Task: estimate the HSE06 hybrid DFT result for a neutral Sr vacancy in Sr2ZrTiO6 in C2/m (30-atom cell).
Answer: calculated width of the largest electronic gap close to EF 3.504 eV, calculated E_LUMO − E_HOMO 0.000 eV, total magnetic moment per cell 2 μ_B and largest local magnetic moment (spin contribution) 0.488 μ_B

Q: What does r2SCAN meta-GGA give for a V_S^× center (site 2 of 3) in MgCd4S5 in I-4m2, no. 119 (30-atom supercell, referenced to the pure elements)?
A: The ΔEf is 3.10 eV.

Task: estimate the GGA-PBEsol result for MoWO6 in P4mm, no. 99.
Answer: maximum zone-centre vibrational frequency of the computational cell 1009 cm-1

Task: estimate the GGA-PBEsol result for vanadium incorporated on the Ta sublattice in TaWGe in P31m, no. 157 (1 out of 9).
Answer: energy of substitution 0.54 eV

Q: What does r2SCAN meta-GGA give for a Si_Ge center (site 2 of 2) in Sn2Ge4Te7 in R-3m, no. 166 (1 out of 16) (remark: doubtful: it includes the strain energy of another functional's geometry)?
A: The energy of substitution is 0.52 eV.

Task: estimate the r2SCAN meta-GGA result for the In2SnSe (110) surface in I-42d, no. 122 (d_slab = 6.7 Å).
Answer: γ_surf 0.42 J/m2

Task: estimate the r2SCAN meta-GGA result for Ti3Zn2Ga in P4/mmm.
Answer: enthalpy of formation -0.33 eV atom⁻¹

Q: What does SevenNet-0 (machine-learned potential) give for CaAu5GaGe in Imm2, no. 44?
A: The mean atomic volume is 20.3 A^3/atom.

Q: What does HSE06 hybrid DFT give for Mg4Pt2PdZn in C2/m?
A: The calculated band gap is 0.00 eV.

Task: estimate the GGA-PBEsol result for Ba2SrMnS5O in I4mm (remark: doubtful: the cell and its end members may not have kept one structure).
Answer: alloy formation enthalpy from the Fm-3m parent compounds Ba2SrMnO6 and Ba2SrMnS6 -10.00 meV per atom

Q: What does GGA-PBEsol give for a slab cut parallel to the (110) plane of MgYAuCu (thickness ≈ 7 Å, Pd substituted for the outermost Au)?
A: The nearest-neighbor distance averaged over all atoms is 2.783 Å, the vertical height h between the lowest and highest atoms is 4.853 Å and the nearest-neighbour separation between a substitutional atom and the host film is 2.710 Å.

Q: What does PBEsol+DMFT give for Cu3S2Cl2 in I213, no. 199?
A: The largest paramagnetic-state d-shell local moment at long times is 0.043 μ_B, the largest equal-time local magnetic moment of any d shell is 0.532 μ_B and the quasiparticle mass renormalization is 1.039.

Task: estimate the GAM result for the KSrBi (10-10) surface in P63/mmc, no. 194 (d_slab = 20.4 Å).
Answer: electron work function 3.56 eV

Q: What does GGA-PBEsol give for CaMg4NbO6 in C2/m, no. 12?
A: The mean atomic volume is 10.4 A^3/atom.

Task: estimate the PBEsol+SOC result for the (100) facet of CoGe (cobalt monogermanide) in Pnma, no. 62 (d_slab = 5.4 Å).
Answer: electronic density of states near the Fermi level (within about 0.2 eV) 1.106 states/eV per atom, largest local magnetic moment (spin contribution) 1.215 μ_B and maximum absolute site-resolved orbital moment m_orb 0.116 μ_B

Task: estimate the GGA-PBEsol result for the ScPtNiGa (11-20) surface in P-6m2, no. 187 (d_slab = 10.4 Å).
Answer: γ_surf 1.69 J/m2